Computed values

Q: What does r2SCAN+rVV10 + transition-state theory with a kT/h prefactor give for regular In–O bond, near-interface, Al2O3 on In0.5Ga0.5As(001) with cation termination (0.5 Å into the amorphous Al2O3 from interface 1, the upper cation-terminated (001) face of In0.5Ga0.5As against Al2O3, total charge 0, reaction: In-O + H2O → In-OH + H-O) (remark: one path at one site in one model; the products have a lower arrangement; not checked against measurements)?
A: The log10 of the reverse-reaction rate per second with zero-point vibrational energy correction, 125 °C is 4.4 and the log10 of the reverse-reaction rate per second with zero-point vibrational energy correction, 400 °C is 8.1.

Task: estimate the PBEsol on r2SCAN+rVV10 geometries result for a shorted capacitor of wurtzite Al0.86B0.14N (0001) between Ta(111) electrodes (8 cation planes thick, ordered alloy with zigzag chains of the rarer cation, bcc Ta strained to fit the film, single domain) (remark: not checked against measurements; an electrode reconstructed; an interface reacted).
Answer: normal component of the electric field within the film (negative if directed against the polarisation) -2.0 MV/cm

Task: estimate the DFT (r2SCAN) result for hexagonal beryllia (BeO) (P63mc, hexagonal) (WZ, [2-1-10] tension, other σij = 0) (remark: on a k-mesh that may miss the band edges; past the first instability in r2SCAN).
Answer: calculated band-gap energy at 22.5% tensile elongation 6.80 eV, calculated band-gap energy at 25% tensile elongation 6.67 eV, calculated band-gap energy at 27.5% tensile elongation 6.55 eV, calculated band-gap energy at 30% tensile elongation 6.44 eV and calculated band-gap energy at 32.5% tensile elongation 6.28 eV

Task: estimate the hybrid DFT (HSE06) result for vanadium on the Al site in sapphire (aluminum oxide) (charge -1, spin 3/2, about C3 symmetry, nucleus: Al with 6 O at 1.81 to 1.98 Å, 3.52 Å from the atom with the most spin, mean of 3 alike) (remark: the isotropic part lacks core polarization).
Answer: isotropic component of the aluminum-27 hyperfine interaction 3.25 MHz and ²⁷Al dipolar hyperfine coupling b (A∥ = a_iso + 2b) 0.55 MHz

Task: estimate the DD-PBE0 on HSE06 geometries result for the point defect Co_In in bixbyite indium(III) oxide (charge -1, spin 3/2, on the In site with 6 O at a mean 2.19 Å, about C2 symmetry, nucleus: Co with 6 O at 2.09 to 2.24 Å, part of the defect and with the most spin).
Answer: site spin magnetisation (Voronoi-cell integration) 2.765 electrons

Task: estimate the DFT (PBEsol) result for a single Co adatom on the Mo_0.75Sb_0.25 top layer of Mo(110) (remark: not checked against measurements; the adatom is metastable, as it's lower once it enters or rearranges the surface; functionals disagree on its spin; the added element's arrangement is assumed).
Answer: ΔE_hop, easy direction 0.949 eV

Q: What does r2SCAN+rVV10 give for initially clean Rh(100) after adsorption of 0.9 F atoms per nm² (lateral cell area of 1.15 nm²) (remark: its electronic state is in doubt; this method missed its lab check on level shifts)?
A: The work function (WF) is 5.39 eV and the ΔWF vs. unmodified surface is 0.18 eV.

Task: estimate the hybrid DFT (HSE06) result for an added N atom (bonded to 1 O at 1.19 Å, 1 Si at 1.85 Å and 1 Hf at 2.44 Å; 0.6 Å into the amorphous SiO2 from the interface) at an O vacancy with added N (charge +3; 0.6 Å into the amorphous SiO2 from the interface) in a stack of m-HfO2(001) on a-SiO2 (remark: one small model of the interface; includes a wider rearrangement of the stack; atoms move off their sites; the atoms were relaxed in a higher electronic state).
Answer: IAO atomic charge of nitrogen in the electronic ground state -0.16 e